Q: What does optB88-vdW//r2SCAN+rVV10 give for the reaction Hf(NMe2)4 → HfC8H24N4(H)* (in which the surface's O-H bond parts, with what it took from the surface in brackets; Hf(NMe2)4 = tetrakis(dimethylamido)hafnium) at a full inhibitor layer of pinacolborane (bound by HBpin + H* → BC6H12O2* + H2; 3.3 per nm²) on amorphous HfO2 surface with an OH density of 6.7 nm⁻² (1.19 nm² surface unit cell) (remark: not checked against measurements; one patch of a glass that a learned potential made)?
A: The final-state energy with products adsorbed, relative to reactants at infinite separation is 1.04 eV.